Simulation summary

compound & case & method & remark & result \\
\hline
a free-standing (100) film of 6 cation layers cut from polar orthorhombic (Pca21) Hf0.5Zr0.5O2 & polar axis c, Hf and Zr in alternate planes, with 1 × (O added as a peroxide) on each face per 26 Å² cell & one-shot HSE06 on r²SCAN+rVV10 orbitals and geometries & this method missed its lab check; the k-mesh can miss a band edge & ionization energy from the bulk VBM at the positive polar surface 8.39 eV; ionization energy (IE) from the bulk VBM at the face with negative polarization charge 8.58 eV \\
free-standing HfO2 slab (parent phase: polar orthorhombic Pca21, orientation: (010), cation layers: 6) & polar c axis, 1 O replaced with F (2 F per O) on each face of a 26 Å² surface cell & r²SCAN+rVV10 & the same calculation in HSE06 missed its lab check; the k-mesh can miss a band edge & mean bulk-based ionization potential (IP) of the top and bottom surfaces 9.09 eV \\
free-standing ZrO2 slab (parent phase: polar orthorhombic Pca21, orientation: (111), cation layers: 5) & polarization along c, H2O adsorbed on both sides, 3 per side per 46 Å² surface cell & r²SCAN+rVV10 & the same calculation in HSE06 missed its lab check; sensitive to the arrangement of H; the k-mesh can miss a band edge & ionization energy from the bulk VBM at the positive polar surface 5.73 eV; ionization energy (IE) from the bulk VBM at the face with negative polarization charge 7.46 eV \\